Simulation summary

Task: estimate the r²SCAN+rVV10 result for BiAlSe3 (space group Ama2).
Answer: calculated bandgap energy 1.92 eV

Task: estimate the r²SCAN result for HgK3Pd8 (space group Cm).
Answer: bulk modulus B0 78 GPa

Task: estimate the r²SCAN+rVV10 result for Bi2GeS4 (space group R-3m).
Answer: vacuum level offset ΔE_vac between the two sides of an isolated layer 0.00 eV

Q: What does r²SCAN give for cubic perovskite CoO3Sr (space group Pm-3m)?
A: The bulk modulus B0 is 163 GPa.

Q: What does r²SCAN give for C3Cu2Sc2Ti2 (space group P-3m1)?
A: The net spin moment is 0.00 μB/atom.

Q: What does r²SCAN give for AuPdY (space group I4mm) (remark: with spin-orbit coupling)?
A: The formation energy ΔEcp relative to the most competing phases is 52 meV per atom.

Q: What does r²SCAN+rVV10 give for La4Pb8S22V5 (space group P-1)?
A: The volume is 22.6 Å^3/atom.

Task: estimate the r²SCAN result for Ga3F8 (space group C2/c).
Answer: volume 12.0 Å^3/atom

Q: What does r²SCAN+rVV10 give for ISY(11-20) surface (space group R3m)?
A: The γ_surf is 0.72 J m-2.

Q: What does PBEsol, at the ground state's structure give for C2GdKO6 (space group Pmc2_1)?
A: The estimated energy separation from the Ce³⁺ 5d state to the conduction band minimum is 0.50 eV.

Q: What does r²SCAN give for CaO2Sr (space group I4_1/amd)?
A: The net spin moment is 0.00 μB/atom.

Q: What does r²SCAN give for LaNSc2Tl (space group P4/mmm)?
A: The volume is 21.2 Å^3/atom.